Simulation summary

chlorine diffusing along a symmetric Σ3 (112)[1-10] tilt boundary in FCC rhodium | DFT-r2SCAN (remark: this method missed its lab check; may depend on the cell's width) | activation energy in the easiest direction minus the bulk value: -1.32 eV | activation energy in the easiest direction minus the bulk value, plus the segregation energy: -2.45 eV
O diffusion along the Σ19 (116)[1-10] symmetric tilt grain boundary in bcc Mo | DFT-PBEsol (remark: the same calculation in r2SCAN missed its lab check; the path in the bulk is nearly flat, and its top is unsure) | activation energy in the easiest direction minus the bulk value: 0.62 eV | activation energy in the easiest direction minus the bulk value, plus the segregation energy: -2.02 eV